r2SCAN+rVV10 predicts that antipolar orthorhombic (Pbca) ZrO2 with Dy on 18.8% of the cation sites and compensating vacancies on 4.69% of the O sites (stress-free, one quasi-random Zr26Dy6O61 cell) (remark: the antipolar phase is strongly distorted; a more distorted form of the stress-free antipolar phase is lower) has an average Bader charge of Dy of 2.20 e, an average Bader charge of Zr of 2.68 e and an average Bader charge of O of -1.36 e.